Computed values

mTASK run on Li2MgCdBiSb (Pmm2) finished: mean electron effective mass = 0.12 m_e
DFT (r2SCAN) run on HfTe (I41md), +4.5% shear strain between [110] and [001] finished: mean distance to the nearest neighbour = 2.870 Å, shortest distance from Te to its first shell of neighbours = 2.870 Å, longest distance from Te to its first shell of neighbours = 2.915 Å